Simulation summary

| Compound | Case | Functional | Remark | Result |
|---|---|---|---|---|
| a-GaZnO (Ga:Zn = 5:1) | Ga atom (bonded to 4 O at 1.80 to 1.93 Å), defect-free, quenched sample 7 | HSE06 on r2SCAN geometries | such values missed their lab check; a learned potential made the glass | C_Q (e²qQ/h) of ⁷¹Ga -20.1 MHz |
| amorphous In-Ga oxide (In:Ga = 1:5) | Ga atom (neighbours O at 1.87, 1.90, 2.00 and 2.12 Å; H at 1.57 Å; nearest metal Ga at 3.00 Å; 1.57 Å from the defect) at interstitial H (charge -1; as H on metal; nearest metals Ga at 1.6 Å, Ga at 2.3 Å, Ga at 2.4 Å, Ga at 2.8 Å and Ga at 3.0 Å) | HSE06 on r2SCAN geometries | such values missed their lab check; a learned potential made the glass; usually not the lowest form at this charge | C_Q (e²qQ/h) of ⁷¹Ga -28.2 MHz; quadrupole asymmetry parameter η 0.38 |